Relaxed structures from a DFT study of a regular O atom (as a self-trapping site) near the interface of amorphous HfO2 on amorphous In3GaZn2O8

They can include metastable forms and reference structures, such as a clean host or a free molecule. Learned potentials proposed many of the starting structures, and made any amorphous part.

A periodic cell (Ga10Hf40In30O160Zn20), relaxed in r2SCAN:
260
Lattice="11 0 0 0 11 0 0 0 26.6804" pbc="T T T"
In 1.745 9.263 0.211
O 4.284 5.75 0.335
O 5.041 0.014 0.478
O 3.479 8.258 0.707
Ga 0.795 4.027 0.845
In 9.555 1.91 0.95
O 10.519 5.413 0.991
O 0.458 7.753 0.99
Zn 4.953 1.865 1.079
O 6.978 5.356 1.433
Zn 6.912 7.406 1.402
O 7.382 9.677 1.461
O 8.87 7.365 1.631
O 0.478 2.487 1.817
In 9.588 9.451 1.754
O 0.659 10.153 1.808
In 4.862 9.508 1.935
In 1.784 0.933 2.031
O 1.904 5.038 2.079
In 3.648 6.529 2.134
Zn 7.169 0.453 2.258
Ga 0.744 6.522 2.308
O 3.467 2.168 2.403
Zn 5.917 4.085 2.368
In 8.876 5.239 2.357
O 9.177 0.44 2.452
O 8.826 3.204 2.547
O 6.205 2.209 2.62
O 5.393 7.617 2.753
O 3.151 10.406 2.853
Zn 3.007 3.8 3.282
O 2.075 7.421 3.274
O 4.623 5.027 3.449
O 5.768 10.688 3.546
O 10.519 6.175 3.693
In 1.508 9.383 3.725
Zn 4.24 0.894 3.779
Zn 7.712 2.467 3.93
O 10.187 9.174 3.874
O 0.983 0.64 4.177
O 7.954 5.677 4.299
In 9.961 0.257 4.428
In 5.779 6.547 4.623
In 9.104 7.564 4.621
O 8.007 0.717 4.927
O 2.138 4.033 4.962
O 7.167 8.106 4.982
In 0.314 4.886 5.06
In 6.596 9.995 5.323
O 3.541 1.379 5.486
O 7.102 3.097 5.71
O 9.809 3.725 5.712
O 3.919 6.977 5.691
O 1.839 9.26 5.799
Ga 8.055 4.684 5.912
In 1.562 1.084 6.181
In 2.97 5.3 6.412
O 6.258 5.475 6.393
O 4.742 9.746 6.382
O 10.612 0.098 6.505
O 9.905 7.869 6.526
Ga 3.361 8.512 6.539
Ga 4.276 0.459 6.908
In 7.687 1.401 6.934
Zn 0.252 9.196 6.915
Zn 5.574 3.535 6.984
O 0.963 5.483 7.127
O 7.491 10.337 7.201
O 5.627 1.55 7.457
O 8.782 5.295 7.533
O 3.887 4.114 7.704
In 10.527 3.888 7.811
O 2.744 0.299 7.897
O 0.881 2.24 7.899
Ga 9.146 7.045 7.947
O 9.07 2.291 8.141
Zn 6.385 6.043 8.21
O 2.87 8.029 8.269
In 10.348 0.547 8.576
O 7.551 7.551 8.769
O 0.516 9.719 8.818
O 6.373 4.066 8.879
Zn 1.464 6.746 8.942
In 7.049 9.675 9.099
Zn 2.174 1.915 9.328
O 10.473 6.953 9.25
Zn 5.443 1.256 9.462
In 2.66 9.777 9.508
O 4.978 10.332 9.602
In 4.39 4.416 9.734
O 9.09 10.004 9.725
O 7.304 1.136 9.767
In 8.015 3.292 9.828
O 4.017 2.383 9.927
O 10.059 4.204 9.855
O 5.284 6.414 9.853
O 2.619 5.631 10.18
Ga 10.541 8.781 10.247
O 10.448 1.197 10.526
O 2.307 0.429 10.722
O 1.352 8.023 10.7
Ga 9.81 5.889 10.794
In 7.017 7.056 11.034
In 3.734 7.183 11.094
O 1.669 2.946 11.189
O 8.018 5.248 11.194
O 6.689 9.093 11.182
In 8.58 0.512 11.289
O 9.207 7.645 11.296
O 3.555 9.144 11.598
Ga 5.171 10.1 11.585
In 10.625 3.004 11.66
O 8.51 2.659 11.819
Zn 0.784 0.362 11.857
In 3.55 1.881 11.943
O 4.081 4.098 12.044
In 2.025 4.784 12.094
O 10.809 9.678 12.067
O 5.435 0.875 12.241
O 10.876 5.227 12.186
O 5.383 6.776 12.538
In 1.356 8.345 12.786
Zn 8.051 4.204 12.929
In 9.144 8.76 13.097
O 8.103 10.663 13.083
O 10.819 1.464 13.165
O 2.589 6.577 13.154
Ga 4.982 5.119 13.264
O 2.599 0.962 13.567
O 5.227 9.838 13.675
O 6.384 4.097 13.795
O 1.222 3.896 13.943
O 10.723 7.49 13.865
O 7.73 7.62 14.012
Zn 5.886 8.034 14.003
Hf 6.357 0.427 14.234
Zn 3.399 10.349 14.344
O 9.217 4.566 14.416
Hf 10.986 5.576 14.387
Zn 9.772 0.682 14.698
Hf 1.177 2.002 14.711
O 2.256 8.757 14.658
O 4.298 5.294 14.988
O 5.192 1.935 15.094
O 8.062 0.47 15.412
Hf 3.139 6.997 15.358
O 0.478 10.92 15.377
Zn 8.283 6.711 15.573
O 10.434 2.405 15.673
O 4.902 7.973 15.677
Hf 5.806 3.905 15.779
O 1.492 5.905 15.83
O 2.459 2.378 16.227
O 10 5.959 16.247
O 5.835 10.765 16.169
O 3.106 10.723 16.281
O 7.473 2.828 16.384
Hf 9.262 3.858 16.438
O 6.916 5.479 16.376
Hf 1.362 9.735 16.689
Hf 4.329 1.208 16.854
O 7.646 7.972 17.02
Hf 5.812 8.95 17.209
Hf 7.785 0.945 17.338
O 4.634 3.424 17.343
O 2.5 7.839 17.269
O 10.798 8.301 17.366
O 0.142 4.125 17.585
Hf 0.644 6.427 17.661
O 9.477 10.712 17.657
Hf 2.028 3.334 17.912
O 9.24 2.111 18.238
O 8.624 4.675 18.201
O 5.936 1.293 18.311
Hf 7.071 6.037 18.346
Hf 9.039 8.831 18.327
O 5.309 7.411 18.434
O 4.487 9.927 18.516
O 7.22 10.046 18.517
O 1.287 10.687 18.468
O 3.358 1.888 18.673
O 2.185 5.203 18.712
O 0.896 2.155 19.116
Hf 10.485 0.589 19.23
O 5.972 4.832 19.335
Hf 5.229 3.017 19.45
Hf 10.049 3.706 19.437
Hf 3.602 8.174 19.382
O 10.673 5.895 19.491
O 8.338 7.216 19.478
O 1.486 7.741 19.725
O 10.01 9.51 19.982
Hf 5.893 10.726 20.039
Hf 2.497 0.697 20.101
O 6.827 2.461 20.492
Hf 1.519 5.803 20.64
O 4.514 1.064 20.728
O 9.824 1.966 20.696
O 8.701 4.527 20.719
O 3.618 6.601 20.653
O 2.713 9.729 20.726
O 5.076 9.064 20.91
O 0.631 0.204 21.002
O 0.479 4.018 21.029
O 4.274 3.716 21.135
Hf 9.279 6.373 21.143
Hf 0.695 9.095 21.185
O 7.33 10.687 21.377
O 2.286 1.957 21.71
O 0.089 7.005 21.868
Hf 7.48 3.505 21.991
Hf 0.304 2.164 22.094
O 8.006 7.633 22.078
Hf 4.383 5.521 22.226
O 6.395 5.219 22.382
O 2.242 5.658 22.529
Hf 3.894 9.15 22.598
Hf 4.13 2.187 22.662
Hf 8.198 9.544 22.655
O 1.958 8.572 22.802
O 10.211 9.432 22.767
O 4.134 0.062 23.107
O 8.84 5.399 23.069
O 6.172 2.376 23.233
O 8.894 2.626 23.255
O 4.804 7.383 23.264
O 4.023 4.085 23.626
O 0.606 0.707 23.72
O 0.428 3.282 23.806
Hf 7.236 6.603 23.804
Hf 1.329 6.889 23.827
O 8.598 10.931 24.236
O 7.267 8.661 24.255
Hf 9.708 4.221 24.536
O 3.215 1.901 24.58
Hf 7.509 1.708 24.659
Hf 10.501 10.284 24.676
O 3.733 9.206 24.845
O 6.106 0.199 24.881
O 10.901 5.938 24.901
O 5.739 5.807 25.01
O 2.785 6.32 25.034
Hf 4.09 0.143 25.244
O 0.566 8.537 25.186
Hf 1.134 1.932 25.303
O 7.997 3.525 25.448
O 8.378 6.256 25.502
Hf 3.82 4.315 25.609
Hf 4.467 7.384 25.603
Hf 7.251 9.916 26.058
O 10.771 0.614 26.162
O 10.554 3.193 26.171
O 9.263 9.151 26.205
O 2.127 3.548 26.316
Zn 6.757 4.709 26.311
Hf 10.006 7.135 26.339
O 2.341 0.314 26.445
O 5.263 3.191 26.417
O 6.039 8.295 26.542
O 7.882 0.973 26.618

A periodic cell (Ga10Hf40In30O160Zn20, charge +1, net moment 1 μB), relaxed in HSE06:
260
Lattice="11 0 0 0 11 0 0 0 26.6804" pbc="T T T"
O 4.34 5.791 0.33
In 1.717 9.251 0.273
O 5.059 0.028 0.529
O 3.479 8.295 0.72
Ga 0.828 4.085 0.754
O 10.506 5.402 0.917
In 9.64 1.83 0.958
Zn 5.078 1.888 1.108
O 0.406 7.793 1.121
O 7.034 5.313 1.428
Zn 6.904 7.4 1.424
O 7.429 9.683 1.474
O 8.857 7.365 1.571
In 9.613 9.404 1.797
In 1.904 0.95 1.936
O 0.602 2.595 1.91
O 0.7 10.222 1.903
O 1.941 5.073 1.966
In 4.854 9.526 1.965
In 3.662 6.534 2.113
Zn 7.219 0.414 2.324
O 3.566 2.158 2.431
Zn 5.941 4.135 2.442
In 8.899 5.278 2.353
Ga 0.734 6.468 2.403
O 9.238 0.417 2.483
O 6.448 2.288 2.519
O 9.177 3.216 2.771
O 5.382 7.633 2.761
O 3.114 10.416 2.923
Zn 3.026 3.825 3.262
O 2.118 7.367 3.268
O 4.609 5.042 3.443
O 5.765 10.708 3.56
O 10.495 5.979 3.657
In 1.53 9.259 3.697
Zn 4.211 0.855 3.843
O 10.255 9.104 3.889
Zn 7.775 2.448 3.97
In 0.006 3.354 3.999
O 7.898 5.628 4.243
O 0.657 1.283 4.311
In 9.938 0.122 4.521
In 5.766 6.579 4.66
In 9.23 7.393 4.67
O 1.853 3.985 4.753
O 8.004 0.677 4.94
O 7.273 8.096 4.875
In 6.624 9.934 5.326
O 3.461 1.31 5.507
O 9.805 3.669 5.641
O 7.072 3.095 5.684
O 3.825 6.897 5.673
O 1.844 9.294 5.749
Ga 8.097 4.654 5.853
In 2.602 5.25 6.209
In 1.522 1.102 6.251
O 4.736 9.696 6.332
O 6.321 5.511 6.351
O 10.646 0.006 6.529
Ga 3.346 8.456 6.515
O 9.9 7.897 6.557
Ga 4.253 0.396 6.903
In 7.626 1.421 6.942
Zn 5.512 3.591 6.861
Zn 0.312 9.147 6.973
O 7.44 10.356 7.205
O 5.567 1.561 7.392
O 3.836 4.244 7.484
O 8.816 5.283 7.462
O 1.027 5.475 7.486
In 10.575 3.943 7.658
O 2.743 0.274 7.922
O 0.847 2.219 7.923
Ga 9.162 7.012 7.945
O 9.077 2.288 8.075
Zn 6.376 6.042 8.165
O 2.829 8.082 8.253
In 10.303 0.554 8.557
O 6.34 4.073 8.813
O 7.551 7.53 8.751
O 0.489 9.74 8.869
Zn 1.485 6.683 8.97
In 7.047 9.633 9.08
Zn 2.152 1.901 9.342
O 10.429 6.987 9.291
Zn 5.43 1.298 9.392
In 4.311 4.453 9.519
In 2.635 9.762 9.52
O 5.043 10.362 9.587
O 7.293 1.235 9.733
O 9.047 10.014 9.732
In 8.019 3.333 9.75
O 10.032 4.209 9.794
O 5.269 6.412 9.822
O 4.002 2.442 9.882
Ga 10.514 8.765 10.24
O 2.666 5.61 10.262
O 10.425 1.168 10.513
O 2.34 0.419 10.743
O 1.356 8 10.712
Ga 9.803 5.866 10.783
In 6.999 7.025 10.981
In 3.759 7.166 11.105
In 8.518 0.544 11.24
O 1.66 2.919 11.198
O 8.01 5.239 11.197
O 6.7 9.065 11.191
O 9.171 7.622 11.304
O 3.603 9.126 11.55
Ga 5.193 10.103 11.539
In 10.616 3.001 11.561
Zn 0.748 0.336 11.784
O 8.525 2.667 11.772
In 3.593 1.893 11.9
In 2.042 4.735 12.125
O 10.803 9.645 12.079
O 5.46 0.865 12.232
O 4.047 4.025 12.151
O 10.879 5.186 12.179
O 5.385 6.735 12.536
In 1.289 8.259 12.781
Zn 8.051 4.157 12.921
In 9.109 8.736 13.05
O 10.849 1.482 13.145
O 8.179 10.713 13.085
O 2.566 6.55 13.201
Ga 4.983 5.086 13.277
O 2.689 0.97 13.565
O 5.243 9.851 13.68
O 6.405 4.104 13.835
O 10.667 7.421 13.853
O 1.226 3.849 13.972
Zn 5.85 8.024 13.979
O 7.711 7.719 14.085
Hf 6.345 0.447 14.228
Zn 3.414 10.292 14.332
O 9.267 4.4 14.442
Hf 10.972 5.504 14.383
Zn 9.714 0.597 14.505
Hf 1.267 1.908 14.623
O 2.191 8.77 14.631
O 4.331 5.325 15.02
O 5.19 1.948 15.111
Hf 3.094 6.994 15.334
O 0.442 0.025 15.412
O 8.051 0.526 15.4
O 10.32 2.458 15.579
Zn 8.302 6.811 15.604
O 4.85 7.995 15.668
Hf 5.785 3.914 15.795
O 1.469 5.877 15.824
O 2.402 2.342 16.235
O 9.965 5.967 16.234
O 5.839 10.787 16.184
O 3.094 10.715 16.268
O 7.054 5.408 16.389
O 7.409 2.825 16.462
Hf 9.125 3.951 16.538
Hf 1.348 9.745 16.69
Hf 4.309 1.216 16.86
O 7.601 7.964 17.077
O 2.404 7.853 17.215
Hf 5.768 8.964 17.199
Hf 7.761 0.943 17.327
O 4.574 3.419 17.332
O 10.751 8.316 17.38
O 0.111 4.117 17.557
Hf 0.626 6.442 17.635
O 9.439 10.723 17.693
Hf 2.02 3.348 17.894
O 9.287 2.152 18.148
O 5.912 1.29 18.327
O 8.624 4.729 18.296
Hf 7.048 6.081 18.359
O 5.284 7.417 18.43
Hf 9.013 8.845 18.373
O 4.467 9.925 18.523
O 7.189 10.047 18.522
O 1.278 10.697 18.465
O 3.346 1.902 18.681
O 2.155 5.218 18.695
O 0.898 2.175 19.114
Hf 10.492 0.602 19.22
O 5.95 4.828 19.281
Hf 5.219 3.017 19.454
Hf 10.084 3.715 19.451
O 10.691 5.907 19.5
O 8.324 7.221 19.513
Hf 3.626 8.185 19.453
O 1.522 7.764 19.763
O 10.016 9.519 20
Hf 5.878 10.722 20.04
Hf 2.49 0.715 20.112
O 6.823 2.478 20.495
Hf 1.534 5.816 20.639
O 4.505 1.065 20.733
O 9.825 1.973 20.667
O 3.631 6.568 20.661
O 8.745 4.512 20.761
O 2.707 9.759 20.765
O 5.046 9.045 20.906
O 0.622 0.222 20.996
O 0.497 4.017 21.033
O 4.299 3.712 21.159
Hf 9.297 6.367 21.155
Hf 0.7 9.106 21.208
O 7.304 10.649 21.384
O 2.287 1.952 21.733
O 0.108 7.007 21.874
Hf 7.481 3.51 21.998
Hf 0.298 2.167 22.091
O 8.043 7.632 22.106
Hf 4.391 5.515 22.255
O 6.412 5.234 22.383
O 2.254 5.662 22.538
Hf 3.893 9.166 22.629
Hf 4.15 2.172 22.669
Hf 8.208 9.546 22.672
O 1.96 8.585 22.832
O 10.225 9.421 22.798
O 4.206 0.061 23.128
O 8.86 5.393 23.087
O 6.195 2.375 23.251
O 8.908 2.633 23.259
O 4.794 7.397 23.273
O 4.036 4.066 23.646
O 0.59 0.701 23.719
O 0.429 3.272 23.817
Hf 7.268 6.608 23.812
Hf 1.351 6.885 23.837
O 8.625 10.933 24.243
O 7.285 8.668 24.269
O 3.212 1.845 24.571
Hf 9.722 4.232 24.551
Hf 7.544 1.714 24.668
Hf 10.515 10.265 24.697
O 6.142 0.215 24.94
O 10.934 5.929 24.912
O 3.755 9.225 24.852
O 5.756 5.821 25
O 2.814 6.328 25.047
O 0.594 8.525 25.244
Hf 4.134 0.141 25.277
Hf 1.171 1.92 25.262
O 8.031 3.528 25.459
O 8.414 6.268 25.491
Hf 3.851 4.353 25.617
Hf 4.495 7.412 25.603
Hf 7.298 9.917 26.087
O 10.858 0.585 26.195
O 10.59 3.135 26.206
O 9.301 9.17 26.218
O 2.158 3.53 26.279
Zn 6.764 4.702 26.305
O 5.267 3.204 26.411
Hf 10.026 7.126 26.37
O 2.385 0.307 26.51
O 7.963 0.984 26.619
O 6.052 8.317 26.558
